Computed values

When Al<sub>3</sub>Se<sub>4</sub> (R-3m) is calculated with optB88-vdW (remark: doubtful: it includes the strain energy of another functional's geometry), the formation energy is -0.83 eV/atom.
When Ca<sub>2</sub>LaAgS<sub>4</sub> (P2/m) is calculated with HSE06 hybrid DFT (remark: doubtful: it includes the strain energy of another functional's geometry), the formation energy is -1.87 eV/atom.
We ran r2SCAN+rVV10 on Ca2PdGa3Al4 (P-4m2) and found that its volume per atom is 19.3 Å^3/atom.
We ran RPA@r2SCAN on NbZrN<sub>2</sub> (P-6m2) and found that its formation energy is -1.47 eV/atom.
When Ta6W5Nb (Immm) (-1.5% biaxial strain in the (001) plane, other dimensions held) is calculated with r2SCAN meta-GGA, the electronic density of states near the Fermi level (within about 0.4 eV) is 0.801 states/eV per atom, the E<sub>strain</sub> is 13.84 meV per atom and the average of the two in-plane principal stresses (tension taken as positive) is -8.902 GPa.
We ran MACE-MPA-0 (machine-learned potential) on PbCrF<sub>6</sub> (R-3m) and found that its frequency of the lowest Γ-point optical mode (negative values denote imaginary frequencies) is -76.96 cm-1.
We ran RS-DDH on CClN (I4mm) (at 6 GPa) and found that its theoretical energy gap is 7.33 eV.
We ran r2SCAN+D3(BJ) on C<sub>18</sub>H<sub>18</sub>Br<sub>2</sub>N<sub>2</sub>O<sub>2</sub> (P-1) (at 1 GPa) and found that its orientationally averaged effective hole mass (harmonic average) is 2.696 m_0.